According to r2SCAN-D4/SMD//B3LYP-D4, cleavage of the Si–O bond in Si(CH3)(OH)2-OSiH3, a molecular model of low-k organosilicate glass, by aqueous H3PO4 (3 further explicit waters, etchant at 1 mol/L, associative path) (remark: this method missed its lab check) has an overall free-energy barrier ΔG‡ (25 °C, largest climb from the reactants or any earlier minimum) of 75.2 kJ/mol and a base-10 logarithm of the per-bond Eyring rate in s⁻¹ at 25 °C and an etchant concentration of 1 mol L⁻¹ of -0.4.